compound, symmetry, case, functional, remark, γ_surf [J/m^2]
Ba3SnS5, "I4/mcm, #140", (114) surface, DFT-r2SCAN, -, 0.5
CaY3CuAu3GaSi3, P63/mmc, (11-22) surface, DFT-r2SCAN, -, 1.2
Al23VTe13S23, "P1, #1", (100) surface, DFT-r2SCAN, -, 0.5
FeAl, "P21/m, #11", (100) surface, DFT-r2SCAN, -, 1.9
CuPSe2, C2/c, (100) surface, r2SCAN+rVV10, -, 0.2
K3Na3Bi7Te14, "P3m1, #156", (0001) surface, r2SCAN+rVV10, -, 0.2
chalcopyrite-ordered InGaAs2, -, (211) surface, r2SCAN+rVV10, -, 0.9
SrCaN, "R-3m, #166", (01-18) surface, r2SCAN+rVV10, -, 0.6
La8AuTa7O32, "P1, #1", (01-1) surface, DFT-r2SCAN, may be polar, 1.3
Rb2Sc2Te3S, "R3m, #160", (01-15) surface, r2SCAN+rVV10, -, 0.4
BaLaAlTiO6, "P4mm, #99", (110) surface, DFT-r2SCAN, -, 1.3
Sc5Se5S3, "P21, #4", (010) surface, r2SCAN+rVV10, -, 0.5